r2SCAN with HSE06's shift run on amorphous silicon zirconium oxynitride (Zr/(Si+Zr) = 0.16, N/(N+O) = 0.8) (remark: a learned potential made the glass) finished: calculated Tauc band gap = 3.64 eV, refractive index n at λ = 633 nm = 2.086
DFT-r2SCAN run on amorphous silicon aluminum tantalum oxynitride (Al/(Si+Al+Ta) = 0.24, Ta/(Si+Al+Ta) = 0.22, N/(N+O) = 0.15) (remark: a learned potential made the glass) finished: ΔE_form = -2.611 eV per atom
DFT-r2SCAN run on amorphous silicon calcium aluminum oxynitride (Ca/(Si+Ca+Al) = 0.28, Al/(Si+Ca+Al) = 0.08, N/(N+O) = 0.64) (remark: a learned potential made the glass) finished: εs = 10.5
r2SCAN with HSE06's shift run on amorphous hafnium magnesium oxynitride (Mg/(Hf+Mg) = 0.37, N/(N+O) = 0.5) (remark: a learned potential made the glass) finished: calculated Tauc band gap = 3.40 eV, refractive index n at λ = 633 nm = 2.310
r2SCAN+rVV10 run on amorphous Zn0.57Si0.23W0.2O1.63 (remark: a learned potential made the glass) finished: volumetric mass density = 4.961 g/cm³, modulus of elasticity in tension = 57.7 GPa, average cation coordination = 4.33, avg. bond length = 1.868 Å, per-atom formation energy = -2.14 eV per atom
r2SCAN+rVV10 run on amorphous Si79Zr21 oxynitride with 40% N (remark: a learned potential made the glass) finished: volumetric mass density = 3.285 g/cm³, modulus of elasticity in tension = 126 GPa, average cation coordination = 4.33, avg. bond length = 1.806 Å, per-atom formation energy = -2.25 eV per atom
r2SCAN with HSE06's shift run on amorphous Sb40Se55S5 (remark: a learned potential made the glass; this method failed a lab check: Tauc gap, between like materials) finished: calculated Tauc band gap = 1.45 eV
r2SCAN with HSE06's shift run on amorphous Zn0.54In0.26Ge0.2O1.33 (remark: a learned potential made the glass) finished: refractive index n at λ = 633 nm = 1.997